First-principles data

Compound; Space group; Functional; Elastic tensor component C44 [GPa]; Poisson's ratio (Hill); Longitudinal sound speed in the polycrystalline material [km/s]; Transverse elastic wave velocity in the polycrystal [km/s]; θD from the mean sound velocity [K]
CsLuO2; No. 166; PET-MAD-S 1.6 (machine-learned potential); 32.75; 0.241; 4.416; 2.581; 327.5